Calculated properties

* Mn3Pd4Zn (I4/mmm, no. 139), neutral palladium vacancy defect (Vac_Pd), simulation box of 32 atoms: r²SCAN electronic density of states near the Fermi level (within about 0.4 eV) 0.313 states/eV per atom, net spin magnetisation per cell 0.027 Bohr magnetons, maximum spin magnetic moment on a single atom 4.268 Bohr magnetons